Computed values

- ScPdIn₂, (001) thin film, film thickness ~11 Å, plane indexed on the ordered lattice: DFT-r2SCAN E_vac − EF 4.06 eV
- BaPdSn (space group P2₁3), (001)-oriented surface, 3.5 Å thin film: DFT-PBEsol E_vac − EF 3.52 eV
- Ta₁₀Nb (space group C2/m), (001)-oriented surface, 14.2 Å thin film: HSE12s E_vac − EF 3.72 eV
- CoPdNi2 (space group I-4m2), (100) surface, 7.1 Å film: DFT-PBEsol E_vac − EF 4.99 eV
- LaRuNAs (space group P4/nmm), (100)-oriented surface, 6.1 Å thin film: r²SCAN+SOC E_vac − EF 3.36 eV
- MoCo₂Pt, (100) thin film, roughly 7 Å in thickness, outermost Co sites occupied by Rh: DFT-r2SCAN (remark: doubtful) E_vac − EF 5.01 eV
- RuAl₁₂ (space group Im3̄), (001)-oriented surface, 3.7 Å thin film: DFT-r2SCAN E_vac − EF 4.12 eV
- PtPd₂Cu (space group Cmcm), (001)-oriented surface, 7.6 Å thin film: HSE12s E_vac − EF 5.23 eV